{"formula": "Cu(100), with half a layer of Cl in fourfold hollows (c(2×2)) versus amorphous SiO2 with 4.1 OH per nm²", "case": "initial uptake of Mo(CO)6 with no inhibitor, precursor at 10 Pa", "xc": "transition-state theory on optB88-vdW//r²SCAN+rVV10 (no better than guessing on published processes)", "remark": "r2SCAN+rVV10 missed its lab check on sticking probabilities; first steps on ideal surfaces, not a film's selectivity; one patch of a glass that a learned potential made; the slab has a lower form; this approach missed its lab check on selectivity; uptake on Cl-covered Cu may be too high", "log10 of the uptake rate on Cl-covered Cu over that on SiO2 (150 °C)": -7.9, "log10 of the uptake rate on Cl-covered Cu over that on SiO2 (250 °C)": -6.2, "log10 of the uptake rate on Cl-covered Cu over that on SiO2 (350 °C)": -5.0}